Calculated properties

Formula, Symmetry, System, Theory, Remark, Result
HfZrTi6Ge4 (hafnium zirconium titanium germanide), Amm2, -, PET-OMAD-S (machine-learned potential), -, ΔH_f -0.71 eV per atom
Ti-Rh-Pt compound Ti3Rh2Pt2, C2/m, "(001)-oriented surface, t_film = 12.6 Å", SG4, -, surface energy 2.36 J/m2
RuPtNi2Al4, P4mm, -, r2SCAN+rVV10, -, DOS near E_F (about ±0.2 eV) 0.377 states/eV per atom
Ti4Ir3, R-3, -, HSE06, doubtful: it includes the strain energy of another functional's geometry, ΔH_f -0.90 eV per atom
Fe2Sb3 (iron antimonide), R-3c, "(10-11)-oriented surface, t_film = 10.4 Å", SCAN+rVV10, doubtful, WF 4.69 eV
In5GaP6 (indium gallium phosphide), C2, "(100)-oriented surface, t_film = 6.2 Å", LDA, doubtful: it includes the strain energy of another functional's geometry, surface energy 0.87 J/m2
SnGeSSe3, C2/m, "neutral Se-on-Sn antisite, 24-atom cell, from the pure elements", HSE06+D3(BJ), doubtful: it includes the strain energy of another functional's geometry, E_f 2.45 eV
Mo2S5TeW, -, "neutral point defect v_S (site 2 of 5) in a sheet, supercell size: 27 atoms", r²SCAN, doubtful, electron affinity χ 4.13 eV
ScMn2Al5, I4/mmm, -, PET-OMat-S (machine-learned potential), -, Hill-averaged shear modulus G_H 75.25 GPa; Young's modulus E in the Hill approximation 181.4 GPa; elastic tensor component C11 188.4 GPa; elastic tensor component C12 60.77 GPa; elastic tensor component C13 65.58 GPa; elastic tensor component C33 164.7 GPa
C2GaGeHf4, P-6m2, "(11-20)-oriented surface, t_film = 4.9 Å", r²SCAN, -, calculated E_gap 0.00 eV
ZrTa2MoS8 (zirconium tantalum molybdenum sulfide), Pmm2, "neutral point defect Mo_Ta (site 2 of 2), supercell size: 24 atoms", rVV10, -, DOS near E_F (about ±0.4 eV) 0.386 states/eV per atom; spin polarization P close to the Fermi level 14.79 %; total magnetic moment per cell 1.972 μ_B; highest spin moment of any atom 0.317 μ_B
Au6Sn2Bi3Sb (gold tin bismuth antimonide), Amm2, -, GGA-PBEsol, -, "DOS near E_F (about ±0.4 eV) 0.440 states/eV per atom; Hill-averaged shear modulus G_H 17.13 GPa; Young's modulus E in the Hill approximation 48.16 GPa; highest Γ-point phonon frequency of the simulation cell 127.8 cm^-1; energy of mixing ΔE_mix (reference states: Au3SnSb2 and Au3SnBi2, both in space group I4/mmm) 3.555 meV/atom; ν (Hill average) 0.406"
Ca-Ir-In-Sn compound Ca2Ir2InSn3, Cm, -, SOGGA, doubtful: it includes the strain energy of another functional's geometry, ΔH_f -0.58 eV per atom
Ba-Mg-Au-Zn compound BaMg2Au4Zn, R-3m, -, r2SCAN+rVV10, -, DOS near E_F (about ±0.4 eV) 0.364 states/eV per atom
W-Ni compound WNi2, P6/mmm, "neutral point defect C_i, supercell size: 36 atoms", r2SCAN+rVV10, doubtful, DOS near E_F (about ±0.4 eV) 0.647 states/eV per atom
AlGaS2Se, Cm, "(010)-oriented surface, t_film = 9.3 Å", HISS, "doubtful: the cells may differ in a second way, such as a distortion that only some of them made, so their differences needn't come from the stated change", calculated smallest valence-to-conduction band gap at the same k-point 3.702 eV
LaAgO (lanthanum silver oxide), P4/nmm, "(100)-oriented surface, t_film = 8.0 Å", HSE06, -, VBM depth below vacuum 2.49 eV
Hg2Zn5Se7, Imm2, "Sb substituting for Hg, 1 in 4", SG4, -, ΔE_sub 1.67 eV
C2SiTa, Cm, "(010)-oriented surface, t_film = 4.9 Å", SOGGA, -, calculated E_gap 0.00 eV
Fr2MgF4 (francium magnesium fluoride), I4/mmm, -, PET-MAD-S 1.6 (machine-learned potential), -, Hill-averaged shear modulus G_H 9.13 GPa; Young's modulus E in the Hill approximation 22.29 GPa; elastic tensor component C11 66.55 GPa; elastic tensor component C12 27.84 GPa; elastic tensor component C13 8.63 GPa; elastic tensor component C33 2.56 GPa
SrZn2F6 (strontium zinc fluoride), C2/m, "neutral point defect v_Zn, supercell size: 36 atoms", r2SCAN+D3(BJ)-ATM, doubtful, total magnetic moment per cell 2 μ_B
Ti3VIn2, Amm2, -, PET-OMat-S (machine-learned potential), -, volume 18.1 Å³ per atom
BaCoO3, R-3m, -, r²SCAN, -, cell length a 5.611 Å; unit cell dimension c 20.70 Å
CaSc4NiO8 (calcium scandium nickel oxide), R3m, "point defect Cl_O (next to 1 Ni and 3 Sc), 1 out of 16", PBEsol+DMFT, -, largest long-lived d-shell local moment in the paramagnetic state 1.877 μ_B; max. d-shell μ_inst 1.915 μ_B
Cr2GeMnSe6, R3, -, optB88-vdW, -, DOS near E_F (about ±0.4 eV) 0.381 states/eV per atom; spin polarization P close to the Fermi level 47.14 %; highest spin moment of any atom 3.512 μ_B
Sn2GeSe3, P3m1, -, EV93, -, harmonic mean of the directional hole effective masses 0.227 m0
LaZr4Se8 (lanthanum zirconium selenide), R-3m, "point defect S_Se (3-fold site), 1 out of 16", vdW-DF-cx, doubtful: it includes the strain energy of another functional's geometry, ΔE_sub -0.55 eV
PtSe3TeTi, P3m1, "point defect Sb_Pt, 1 out of 4", LDA, -, DOS near E_F (about ±0.4 eV) 0.509 states/eV per atom
Cs2K2ZnSb2, R-3m, "Te substituting for Sb, 1 in 8", PET-OMat-S (machine-learned potential), -, ΔE_sub -0.81 eV
chalcopyrite CdGeAs2, I-42d, "Ca substituting for Cd, 1 in 10", TM, doubtful: it includes the strain energy of another functional's geometry, ΔE_sub -1.24 eV
MgCd4S3Se2, P1, "neutral Se vacancy (site 2 of 2), 30-atom cell", SOGGA, -, calculated largest gap near E_F 1.033 eV; calculated E_gap (HOMO-LUMO) 1.033 eV
Fe-Co-Pt-Ni compound FeCo2Pt5Ni2, P4/mmm, -, HSE06, doubtful: it includes the strain energy of another functional's geometry, ΔH_f -0.38 eV per atom